DFT results

At the GGA-PBEsol level, a neutral missing Se atom (v_Se) (site 2 of 3) in TlAsSe3 [P2_1] (40 atoms per supercell) shows a calculated widest gap near the Fermi level of 0.525 eV and a calculated gap between filled and empty levels of 0.525 eV.
According to HSE, a neutral missing Cd atom (v_Cd) (site 6 of 6) in Cd6HgS5Se2 [R3m] (42 atoms per supercell) has a calculated widest gap near the Fermi level of 1.003 eV and a calculated gap between filled and empty levels of 0.000 eV.
According to HSE, a Ga-for-In substitution (Ga_In) in cubic spinel cadmium indate (25% Ga doping) has a calculated widest gap near the Fermi level of 2.606 eV and a calculated gap between filled and empty levels of 2.606 eV.
At the GGA-PBEsol level, BiGaSe3 [P-1] shows a calculated widest gap near the Fermi level of 0.441 eV and a calculated gap between filled and empty levels of 0.441 eV.
According to HISS, a Sb-for-Te substitution (Sb_Te) in CdHg2SeTe2 [I-4m2] (1 of 10 replaced) has a calculated widest gap near the Fermi level of 0.538 eV and a calculated gap between filled and empty levels of 0.000 eV.
At the LDA level, Cs6OTe2 [Fm-3m] shows a calculated widest gap near the Fermi level of 1.397 eV and a calculated gap between filled and empty levels of 1.397 eV.
According to HSE12s, HgIn2Se2Te2 [C2] has a calculated widest gap near the Fermi level of 1.265 eV and a calculated gap between filled and empty levels of 1.265 eV.
According to HSE, an As-for-P substitution (As_P) in BSi2P [I-42d] (1 of 16 replaced) has a calculated widest gap near the Fermi level of 0.914 eV and a calculated gap between filled and empty levels of 0.914 eV.
At the DD-r²SCANH level, LiAcSbH [P3m1] shows a calculated widest gap near the Fermi level of 2.207 eV and a calculated gap between filled and empty levels of 2.207 eV.
According to HSE, a neutral missing Be atom (v_Be) in beryllium hydride [I-42d] (48 atoms per supercell) has a calculated widest gap near the Fermi level of 5.170 eV and a calculated gap between filled and empty levels of 5.170 eV.
According to HSE, a Nb-for-Zr substitution (Nb_Zr) in K2Ag2ZrTe4 [C222] (1 of 4 replaced) (remark: doubtful) has a calculated widest gap near the Fermi level of 1.012 eV.
At the HSE level, a Zn-for-Ag substitution (Zn_Ag) in CaAg2S2 [P-3m1] (1 of 18 replaced) shows a calculated widest gap near the Fermi level of 1.761 eV and a calculated gap between filled and empty levels of 0.000 eV.
According to optPBE-vdW, Zn6SSe5 [R3] has a calculated widest gap near the Fermi level of 1.426 eV and a calculated gap between filled and empty levels of 1.426 eV.
At the r²SCAN level, a neutral Tl interstitial (Tl_i) in CsNaTlBi [R3m] (32 atoms per supercell) shows a calculated widest gap near the Fermi level of 0.650 eV and a calculated gap between filled and empty levels of 0.000 eV.
At the r²SCAN level, Ga3AlPAs3 [P3m1] shows a calculated widest gap near the Fermi level of 1.280 eV and a calculated gap between filled and empty levels of 1.280 eV.
According to r²SCANh, Ge6SSe4Te [P3m1] has a calculated widest gap near the Fermi level of 0.598 eV and a calculated gap between filled and empty levels of 0.598 eV.